nickel monoaluminide in Pm-3m, #221, Mn dissolved, element-rich limits at μ<sub>i</sub> = μ<sub>i</sub>(pure element) or where a vacancy formation energy reaches zero, other compounds neglected / r2SCAN meta-GGA (remark: this method missed its lab check; this route is in doubt) / equilibrium activation energy Q for diffusion via Ni vacancies in the Ni-rich limit, measured from its lowest-energy site: 5.59 eV / equilibrium activation energy Q for diffusion via Ni vacancies in the Al-rich limit, measured from its lowest-energy site: 2.78 eV